Simulation summary

Within r²SCAN, TmCuSi in P6<sub>3</sub>/mmc is found to have a bare Drude plasma energy of 3.09 eV, a minimum principal-axis bare plasma energy ħω_p,min of 2.35 eV, a lowest plasmon frequency of 15.86 eV, a −Re(ε)/Im(ε) at a wavelength of 633 nm of 0.52, a total solar absorptance of an opaque surface of 44 % and a fraction of daylight transmitted by a 10-nm-thick film of 38 %. Ta<sub>2</sub>NbMo in P4/mmm was studied in r²SCAN, where its bare Drude plasma energy equals 7.91 eV, its minimum principal-axis bare plasma energy ħω_p,min equals 7.65 eV, its lowest plasmon frequency equals 11.41 eV, its −Re(ε)/Im(ε) at a wavelength of 633 nm equals 0.16, its total solar absorptance of an opaque surface equals 34 % and its fraction of daylight transmitted by a 10-nm-thick film equals 25 %. Zr<sub>2</sub>Ru<sub>5</sub>InSi<sub>2</sub> in P4/mbm was studied in r²SCAN, where its bare Drude plasma energy equals 2.28 eV, its minimum principal-axis bare plasma energy ħω_p,min equals 1.42 eV, its lowest plasmon frequency equals 20.25 eV, its total solar absorptance of an opaque surface equals 49 %, its fraction of daylight transmitted by a 10-nm-thick film equals 18 % and its width of the hyperbolic region equals 0.00 eV. Within r²SCAN, YPd2Ga in R-3m is found to have a bare Drude plasma energy of 6.34 eV, a minimum principal-axis bare plasma energy ħω_p,min of 4.60 eV, a lowest plasmon frequency of 12.31 eV, a −Re(ε)/Im(ε) at a wavelength of 633 nm of 0.32, a total solar absorptance of an opaque surface of 35 % and a fraction of daylight transmitted by a 10-nm-thick film of 40 %. Within r²SCAN, NbZn<sub>13</sub> in C2/m is found to have a bare Drude plasma energy of 3.49 eV, a minimum principal-axis bare plasma energy ħω_p,min of 2.94 eV, a lowest plasmon frequency of 13.42 eV, a −Re(ε)/Im(ε) at a wavelength of 633 nm of 0.08, a total solar absorptance of an opaque surface of 36 % and a fraction of daylight transmitted by a 10-nm-thick film of 14 %. Within r²SCAN, Ca<sub>2</sub>AuIn<sub>7</sub> in P-4m2 is found to have a bare Drude plasma energy of 4.49 eV, a minimum principal-axis bare plasma energy ħω_p,min of 2.31 eV, a lowest plasmon frequency of 11.17 eV, a −Re(ε)/Im(ε) at a wavelength of 633 nm of 0.16, a total solar absorptance of an opaque surface of 35 % and a fraction of daylight transmitted by a 10-nm-thick film of 15 %. Y<sub>2</sub>SnSe in I4<sub>1</sub>/amd was studied in r2SCAN+rVV10, where its bare Drude plasma energy equals 2.14 eV, its lowest plasmon frequency equals 15.16 eV, its total solar absorptance of an opaque surface equals 58 %, its fraction of daylight transmitted by a 10-nm-thick film equals 37 %, its width of the hyperbolic region equals 0.00 eV and its interband ε<sub>2</sub> averaged over 800–2500 nm equals 16. Within r²SCAN, Ca<sub>2</sub>PtGa<sub>7</sub> in P-4m2 is found to have a bare Drude plasma energy of 5.04 eV, a minimum principal-axis bare plasma energy ħω_p,min of 3.09 eV, a lowest plasmon frequency of 13.74 eV, a −Re(ε)/Im(ε) at a wavelength of 633 nm of 0.01, a total solar absorptance of an opaque surface of 38 % and a fraction of daylight transmitted by a 10-nm-thick film of 15 %. Within r²SCAN, Ag6InAl in P4/mmm is found to have a bare Drude plasma energy of 8.21 eV, a −Re(ε)/Im(ε) at a wavelength of 633 nm of 2.2, a total solar absorptance of an opaque surface of 18 %, a fraction of daylight transmitted by a 10-nm-thick film of 37 %, a width of the hyperbolic region of 0.00 eV and an interband ε<sub>2</sub> averaged over 800–2500 nm of 17. ScMgNi in Cmcm was studied in r²SCAN, where its bare Drude plasma energy equals 4.57 eV, its minimum principal-axis bare plasma energy ħω_p,min equals 4.10 eV, its lowest plasmon frequency equals 12.29 eV, its −Re(ε)/Im(ε) at a wavelength of 633 nm equals 0.47, its total solar absorptance of an opaque surface equals 36 % and its fraction of daylight transmitted by a 10-nm-thick film equals 27 %. Within r²SCAN, YRh<sub>4</sub>CuSn<sub>2</sub> in R-3m is found to have a bare Drude plasma energy of 3.68 eV, a minimum principal-axis bare plasma energy ħω_p,min of 2.55 eV, a lowest plasmon frequency of 13.91 eV, a total solar absorptance of an opaque surface of 48 %, a fraction of daylight transmitted by a 10-nm-thick film of 24 % and a width of the hyperbolic region of 0.00 eV. Within r²SCAN, LaPtIn<sub>6</sub> in P4/mmm is found to have a bare Drude plasma energy of 4.32 eV, a minimum principal-axis bare plasma energy ħω_p,min of 3.65 eV, a lowest plasmon frequency of 11.88 eV, a −Re(ε)/Im(ε) at a wavelength of 633 nm of 0.08, a total solar absorptance of an opaque surface of 36 % and a fraction of daylight transmitted by a 10-nm-thick film of 16 %. Ag<sub>2</sub>AuBi in Cmcm was studied in r²SCAN, where its bare Drude plasma energy equals 5.51 eV, its lowest plasmon frequency equals 9.33 eV, its −Re(ε)/Im(ε) at a wavelength of 633 nm equals 0.45, its total solar absorptance of an opaque surface equals 31 %, its fraction of daylight transmitted by a 10-nm-thick film equals 19 % and its width of the hyperbolic region equals 0.00 eV. Within r²SCAN, Hf<sub>2</sub>ZrAl in P4/mmm is found to have a bare Drude plasma energy of 3.65 eV, a minimum principal-axis bare plasma energy ħω_p,min of 3.57 eV, a lowest plasmon frequency of 16.69 eV, a total solar absorptance of an opaque surface of 38 %, a fraction of daylight transmitted by a 10-nm-thick film of 18 % and a width of the hyperbolic region of 0.00 eV. YbPd<sub>2</sub>Si in Pnma was studied in r²SCAN, where its bare Drude plasma energy equals 2.46 eV, its minimum principal-axis bare plasma energy ħω_p,min equals 1.91 eV, its lowest plasmon frequency equals 15.09 eV, its total solar absorptance of an opaque surface equals 45 %, its fraction of daylight transmitted by a 10-nm-thick film equals 27 % and its width of the hyperbolic region equals 0.00 eV. Rh<sub>2</sub>NbGa in I4/mmm was studied in r²SCAN, where its bare Drude plasma energy equals 3.32 eV, its minimum principal-axis bare plasma energy ħω_p,min equals 2.41 eV, its lowest plasmon frequency equals 14.64 eV, its total solar absorptance of an opaque surface equals 45 %, its fraction of daylight transmitted by a 10-nm-thick film equals 17 % and its width of the hyperbolic region equals 0.00 eV. Within r²SCAN, Ca<sub>4</sub>Cu<sub>3</sub>Ga in Pmm2 is found to have a bare Drude plasma energy of 3.86 eV, a minimum principal-axis bare plasma energy ħω_p,min of 2.87 eV, a lowest plasmon frequency of 10.59 eV, a −Re(ε)/Im(ε) at a wavelength of 633 nm of 1.0, a total solar absorptance of an opaque surface of 31 % and a fraction of daylight transmitted by a 10-nm-thick film of 44 %. Within r²SCAN, Sc<sub>3</sub>Ru<sub>2</sub>Zn in P4/mmm is found to have a bare Drude plasma energy of 5.72 eV, a minimum principal-axis bare plasma energy ħω_p,min of 5.66 eV, a total solar absorptance of an opaque surface of 44 %, a fraction of daylight transmitted by a 10-nm-thick film of 30 % and an interband ε<sub>2</sub> averaged over 800–2500 nm of 15. La<sub>4</sub>Bi<sub>2</sub>TeSe in P2/m was studied in r2SCAN+rVV10, where its bare Drude plasma energy equals 3.35 eV, its minimum principal-axis bare plasma energy ħω_p,min equals 3.20 eV, its lowest plasmon frequency equals 1.17 eV, its extent of the optically clear region above the plasmon energy equals 0.00 eV, its total solar absorptance of an opaque surface equals 63 % and its fraction of daylight transmitted by a 10-nm-thick film equals 47 %. Within r²SCAN, Ca<sub>2</sub>Au<sub>3</sub>Sn in Fmmm is found to have a bare Drude plasma energy of 4.58 eV, a minimum principal-axis bare plasma energy ħω_p,min of 3.86 eV, a lowest plasmon frequency of 2.10 eV, an extent of the optically clear region above the plasmon energy of 0.00 eV, a −Re(ε)/Im(ε) at a wavelength of 633 nm of 1.2 and a total solar absorptance of an opaque surface of 34 %. Within r²SCAN, Sc<sub>4</sub>RhPt<sub>2</sub>Zn in R-3m is found to have a bare Drude plasma energy of 4.68 eV, a minimum principal-axis bare plasma energy ħω_p,min of 4.50 eV, a lowest plasmon frequency of 12.52 eV, a −Re(ε)/Im(ε) at a wavelength of 633 nm of 0.56, a total solar absorptance of an opaque surface of 40 % and a fraction of daylight transmitted by a 10-nm-thick film of 50 %. BaAu<sub>3</sub>Sn<sub>4</sub> in P4/mmm was studied in r²SCAN, where its bare Drude plasma energy equals 4.91 eV, its minimum principal-axis bare plasma energy ħω_p,min equals 2.48 eV, its lowest plasmon frequency equals 11.62 eV, its −Re(ε)/Im(ε) at a wavelength of 633 nm equals 0.33, its total solar absorptance of an opaque surface equals 33 % and its fraction of daylight transmitted by a 10-nm-thick film equals 25 %. Within r²SCAN, Y<sub>3</sub>ZnC in Pm-3m is found to have a bare Drude plasma energy of 2.01 eV, a lowest plasmon frequency of 10.36 eV, a total solar absorptance of an opaque surface of 56 %, a fraction of daylight transmitted by a 10-nm-thick film of 27 % and an interband ε<sub>2</sub> averaged over 800–2500 nm of 16. Within r²SCAN, Ba<sub>4</sub>Al<sub>3</sub>Si<sub>5</sub> in P-6m2 is found to have a bare Drude plasma energy of 3.49 eV, a minimum principal-axis bare plasma energy ħω_p,min of 1.65 eV, a lowest plasmon frequency of 11.33 eV, a total solar absorptance of an opaque surface of 57 %, a fraction of daylight transmitted by a 10-nm-thick film of 42 % and a width of the hyperbolic region of 0.15 eV.